Calculated properties

Q: What does r2SCAN+rVV10 shifted to the HSE06 gap give for triclinic C₈H₁₄Cl₂N₁₀ (space group P-1)?
A: The n(0) is 1.96, the electronic dielectric constant is 3.86, the index of refraction n for 589 nm light is 2.16, the birefringence in the long-wavelength limit is 0.822, the 589 nm birefringence is 1.239 and the direct absorption edge (α = 1 μm⁻¹) is 3.05 eV.

Task: estimate the r2SCAN shifted to the HSE06 gap result for trigonal TlGdMo₂O₈ (thallium gadolinium molybdenum oxide) (space group P-3m1).
Answer: n(0) 1.89, electronic dielectric constant 3.59, index of refraction n for 589 nm light 1.94, birefringence in the long-wavelength limit 0.040, 589 nm birefringence 0.039 and Abbe's number 27